Calculated properties

With r2SCAN+D3(BJ), we obtain for In5NP3As (Imm2) an average volume per atom of 24 Å³ per atom. With r2SCAN+rVV10, we obtain for ReSSe (P3m1) an average volume per atom of 19 Å³ per atom. With PBE, we obtain for SnNb3Ge4 (Pmm2) an average volume per atom of 21 Å³ per atom. With MACE-MPA-0 (machine-learned potential), we obtain for HfZr2O6 (Immm) (at 2.5 GPa) an average volume per atom of 11 Å³ per atom.